First-principles data

According to r²SCAN, NaBi (space group P4/mmm) has a lowest zone-center optical phonon frequency (negative if imaginary) of 106.5 cm-1.